WSe₂, selenium recoil atom, 2H polytype, coordination 3 to W, 168-atom box at 0 K, r2SCAN+rVV10-relaxed lattice, recoil direction about 3° from [11-20], 47° away from a neighbour bond, impact parameter 0.2 Å relative to the Se atom 3.3 Å ahead, single 29.7 eV recoil trajectory by r2SCAN molecular dynamics → PKA kinetic energy at t = 60.79 fs 3.36 eV, PKA kinetic energy at t = 91.85 fs 0.29 eV, PKA kinetic energy at t = 141.93 fs 0.98 eV, PKA kinetic energy at t = 206.41 fs 2.57 eV, PKA kinetic energy at t = 308.83 fs 0.01 eV, PKA kinetic energy at t = 465.91 fs 0.41 eV
single H atom inserted into amorphous Ta₄N, mean across simulation boxes, uncorrected for zero-point motion by r²SCAN (remark: not checked against measurements; for H in metallic glasses such barriers are mostly above the measured ones; a learned potential made the glass) → activation energy for permeation per atom relative to H₂ gas 0.11 eV, Ea for diffusion 0.68 eV
t-HfO₂ (101) slab in vacuum (P42/nmc, 5 cation layers), Miller indices referred to a 3.6 × 3.6 × 5.2 Å cell, NH substituted for O, 4 per 45 Å² surface cell on each side by r2SCAN+rVV10 (remark: not checked against measurements; it may have no barrier to the lower form; only metastable) → ΔE above the lowest-energy configuration found for the same film 29 meV per cation
amorphous In-Ga oxide (In:Ga = 2:1), O atom (neighbours In at 2.15 Å (which has 5 O), In at 2.21 Å (5 O), In at 2.22 Å (5 O), In at 2.38 Å (6 O); 2.33 Å from the defect) at an O vacancy (charge 0; the missing O was bonded to 2 In and 1 Ga; nearest metals Ga at 1.6 Å, In at 2.0 Å, In at 2.6 Å, In at 3.1 Å and In at 3.4 Å), 1 eV broadening, energy scale calibrated to ZnO's measured peak by LAK with a full core hole on r2SCAN geometries (remark: such values missed their lab check; a learned potential made the glass) → oxygen K-edge XAS onset (0.25 Mb cross-section threshold) 531.27 eV, O K-edge XAS centroid (528–548 eV) 537.75 eV, O K-edge XAS peak position (1st of 3 peaks) 533.0 eV, O K-edge absorption peak energy (2nd of 3 peaks) 538.9 eV, O K-edge XANES peak position (peak 3 of 3) 541.9 eV
amorphous In-Ga-O with In:Ga = 1:5, O atom (bonded to 3 Ga at 1.87 to 2.03 Å), defect-free, melt-quenched sample 8 by r²SCAN (remark: such values missed their lab check; a learned potential made the glass) → oxygen-17 quadrupolar coupling C_Q 3.09 MHz, electric-field-gradient (EFG) asymmetry η 0.41
2H-MoSe2 (P63/mmc) with I on 2.08% of the Se sites (6.7×10²⁰ cm⁻³), bulk layered crystal, periodic array of neutral dopants, at the undoped r2SCAN+rVV10 lattice, no spin-orbit coupling by r2SCAN on r2SCAN+rVV10 geometries (remark: not checked against measurements) → ΔE on doping (lowest sublevel of the split CB edge, majority spin) -0.160 eV, majority-spin spectral weight of the lowest CBM sublevel 41 %, 2nd-lowest majority-spin CBM sublevel shift (doped minus undoped) -0.009 eV, majority-spin spectral weight of the second-lowest split conduction-band-edge level 53 %
Pd (space group Fm-3m), He migration by the interstitial mechanism, under 1 bar of He, as if the solution stayed dilute and no compound formed by r2SCAN + harmonic transition-state theory (remark: not checked against measurements; run without spin, though r2SCAN would give the crystal moments; rough, as the barrier is comparable to kT) → base-10 logarithm of the permeability in atoms per meter per second at 100 °C -35.1, base-10 logarithm of the permeability in atoms per meter per second at 400 °C -12.2, base-10 logarithm of the permeability in atoms per meter per second at 800 °C -1.6
amorphous In-Ga-Zn oxide (In:Ga:Zn = 1:4:1), O atom (bonded to 1 In and 2 Ga; 2.96 Å from the defect) at interstitial H (charge +1; as a hydroxyl; nearest metals Ga at 2.2 Å, Zn at 2.4 Å, Ga at 2.7 Å, In at 2.8 Å and In at 2.9 Å) by LAK on r2SCAN geometries (remark: such values missed their lab check; a learned potential made the glass) → oxygen-17 quadrupolar coupling C_Q 4.42 MHz
diamond cubic Si (space group Fd-3m, No. 227), Zn_Si–Zn_Si pair, M_tot = 2 μ_B at q = 0, M_tot = 1 μ_B at q = -1 by DD-r2SCAN (remark: the spin is unsure; such values missed their lab check) → emission FWHM at 0 K for electron capture in charge state 0 0.07 eV, PL band width W(0 K) for hole capture by the -1 state 0.08 eV
CH₃OH adsorbed on the Mo(110) surface precovered with 3.6 × 10^14 PF₃/cm², slab cell with a surface area of 1.12 nm² by rev-vdW-DF2 (remark: this method missed its lab check on clean surfaces) → energy of adsorption (negative = exothermic) -1.20 eV, shift in adsorption energy vs. the clean surface (positive if weaker) -0.36 eV
ordered Hf₀.₅Zr₀.₅O₂ (space group Pc, No. 7), point defect Sc_Hf, M_tot = 2 μ_B at q = +1, M_tot = 1 μ_B at q = 0 by DD-r2SCAN (remark: the same atoms are lower as another defect; from an extrapolated curve; such values missed their lab check) → structural relaxation energy of the q = +1 state from the atomic positions of the q = 0 state 1.19 eV, Huang–Rhys factor for lattice relaxation after the charge-state change 0 → +1, evaluated in charge state +1 30
tetragonal ZrSiO₄ (space group I4₁/amd, No. 141), Y_Zr–N_O pair, most stable geometry for each charge state by HSE06 (remark: the pair may not be bound; not checked against measurements) → algebraically smallest eigenvalue of Pij, the elastic dipole tensor, in the -2 charge state with EF at the valence-band edge (positive if the crystal expands) 16.4 eV, P2 (principal elastic dipole components ordered P1 ≤ P2 ≤ P3, positive = expansive), q = -2, EF = E_VBM 16.6 eV, most positive principal value of the elastic dipole tensor for charge state -2, Fermi level pinned at the VBM (positive for an expansive defect) 22.2 eV
2H-AlN, Sc_Al–Li_Al pair, charge +1, spin 3/2, about Cs symmetry, nucleus: Al with 4 N at 1.87 to 1.89 Å, 3.81 Å from the atom with the most spin, mean of 2 alike by HSE06 → e²qQ/h of ²⁷Al 3.75 MHz, EFG asymmetry (Vxx − Vyy)/Vzz 0.49, integrated spin magnetization in the atom's Voronoi volume -0.003 electrons, Ns↑ − Ns↓ in the atom's PAW sphere -0.003 electrons, p-orbital spin population in the atom's PAW sphere -0.005 electrons, d-orbital spin population in the atom's PAW sphere 0.004 electrons
the gas-phase dissociative electron attachment e⁻ + Pd(NH2)(hfac) → Pd(NH2)⁻ + hfac, hfac: hexafluoroacetylacetonato by B2GP-PLYP-D3(BJ)//ωB97X-D3(BJ) (remark: not checked against measurements) → thermochemical reaction threshold ΔE(0 K) 2.03 eV
amorphous Ga-Zn-O with Ga:Zn = 1:2, Ga atom (bonded to 4 O at 1.81 to 1.90 Å), defect-free, melt-quenched sample 4 by r²SCAN (remark: such values missed their lab check; a learned potential made the glass) → nuclear quadrupole coupling constant C_Q of ⁷¹Ga 19.1 MHz, electric-field-gradient (EFG) asymmetry η 0.67
InAl7N8 (space group Cm), Pd on Al's site, an ordered alloy, on the 2a site with 4 N neighbours at a mean 1.91 Å, with chemical potentials relative to the elements of -1.53 eV for Pd and -3.06 eV for Al by r2SCAN with HSE06 band edges (remark: the defect may not keep this charge in a larger cell; an unsure finite-size correction; not checked against measurements) → E_f(q = +3, EF = E_VBM) 4.30 eV